{"compound": "non-crystalline SiO2 with 4.1 surface OH groups per square nanometer", "system": "bis(tert-butylimido)bis(dimethylamido)molybdenum adsorbed on a full inhibitor layer of acetic acid (bound by AcOH + OH* → C2H3O2* + H2O; 3.4 per nm²), A = 1.45 nm² per cell", "method": "transition-state theory on r²SCAN+rVV10", "remark": "not checked against measurements; one patch of a glass that a learned potential made; the slab has a lower form; with estimated vibrations", "Arrhenius E_a for molecular desorption at 250 °C [eV]": 0.77, "log10 of the attempt frequency for molecular desorption in s⁻¹ at 250 °C": 19.7, "log10(k_des/s⁻¹) for molecular desorption at 150 °C": 10.6, "log10(k_des/s⁻¹) for molecular desorption at 250 °C": 12.3}
{"compound": "non-crystalline Al2O3 with 7.2 surface OH groups per square nanometer", "system": "MoCl5 adsorbed on a full inhibitor layer of phenol (bound by phenol + OH* → C6H5O* + H2O; 3.6 per nm²), less one molecule per cell,, A = 1.11 nm² per cell", "method": "transition-state theory on optB88-vdW//r²SCAN+rVV10", "remark": "not checked against measurements; one patch of a glass that a learned potential made; the slab has a lower form; with estimated vibrations", "Arrhenius E_a for molecular desorption at 400 °C [eV]": 1.42, "log10(k_des/s⁻¹) for molecular desorption at 250 °C": 3.9, "log10(k_des/s⁻¹) for molecular desorption at 400 °C": 7.0, "log10(k_des/s⁻¹) for molecular desorption at 550 °C": 8.9}
{"compound": "bare W(110)", "system": "MoCl5 adsorbed on a full inhibitor layer of HCOOH (bound by HCOOH → CHO2* + ½ H2; 7.4 per nm²), less one molecule per cell,, 1.48 nm² cell", "method": "transition-state theory on rev-vdW-DF2//r²SCAN+rVV10", "remark": "not checked against measurements; with estimated vibrations", "Arrhenius E_a for molecular desorption at 400 °C [eV]": 1.68, "log10(k_des/s⁻¹) for molecular desorption at 250 °C": 2.5, "log10(k_des/s⁻¹) for molecular desorption at 400 °C": 6.1, "log10(k_des/s⁻¹) for molecular desorption at 550 °C": 8.4}
{"compound": "amorphous Si3N4 with 4.3 NH2 and 4.3 NH per nm²", "system": "HfI4 adsorbed on a full inhibitor layer of butanal (bound by butanal → C4H8O*; 0.9 per nm²), 1.16 nm² cell", "method": "transition-state theory on r²SCAN+rVV10", "remark": "not checked against measurements; one patch of a glass that a learned potential made; the slab has a lower form; with estimated vibrations", "Arrhenius E_a for molecular desorption at 250 °C [eV]": 1.77, "log10 of the attempt frequency for molecular desorption in s⁻¹ at 250 °C": 19.4, "log10(k_des/s⁻¹) for molecular desorption at 150 °C": -1.7, "log10(k_des/s⁻¹) for molecular desorption at 250 °C": 2.3, "log10(k_des/s⁻¹) for molecular desorption at 350 °C": 5.1}
{"compound": "non-crystalline HfO2 with 6.7 surface OH groups per square nanometer", "system": "H2O adsorbed on a full inhibitor layer of trimethoxy(propyl)silane (bound by Si(nPr)(OMe)3 + H* → SiC5H13O2* + CH4O; 2.5 per nm²), A = 1.19 nm² per cell", "method": "transition-state theory on r²SCAN+rVV10", "remark": "this method missed its lab check on layers' densities and losses; one patch of a glass that a learned potential made", "Arrhenius E_a for molecular desorption at 250 °C [eV]": 0.61, "log10 of the attempt frequency for molecular desorption in s⁻¹ at 250 °C": 16.0, "log10(k_des/s⁻¹) for molecular desorption at 150 °C": 8.7, "log10(k_des/s⁻¹) for molecular desorption at 250 °C": 10.1, "log10(k_des/s⁻¹) for molecular desorption at 350 °C": 11.1, "log10(k_des/s⁻¹) for molecular desorption at 450 °C": 11.7}
{"compound": "clean ruthenium (0001) surface", "system": "(cyclopentadienyl)trimethoxohafnium adsorbed on a full inhibitor layer of acetic acid (bound by AcOH → C2H3O2* + ½ H2; 7.6 per nm²), less one molecule per cell,, A = 1.57 nm² per cell", "method": "transition-state theory on r²SCAN+rVV10", "remark": "not checked against measurements; with estimated vibrations", "Arrhenius E_a for molecular desorption at 250 °C [eV]": 0.77, "log10 of the attempt frequency for molecular desorption in s⁻¹ at 250 °C": 18.3, "log10(k_des/s⁻¹) for molecular desorption at 150 °C": 9.2, "log10(k_des/s⁻¹) for molecular desorption at 250 °C": 11.0, "log10(k_des/s⁻¹) for molecular desorption at 350 °C": 12.1}
{"compound": "clean copper (111) surface", "system": "(dimethylamino)dimethyl(octyl)silane adsorbed, A = 1.48 nm² per cell", "method": "transition-state theory on rev-vdW-DF2//r²SCAN+rVV10", "remark": "this method missed its lab check on desorption; crowded by its periodic images", "Arrhenius E_a for molecular desorption at 250 °C [eV]": 1.35, "log10(k_des/s⁻¹) for molecular desorption at 150 °C": 4.5, "log10(k_des/s⁻¹) for molecular desorption at 250 °C": 7.6, "log10(k_des/s⁻¹) for molecular desorption at 350 °C": 9.7, "log10(k_des/s⁻¹) for molecular desorption at 450 °C": 11.2}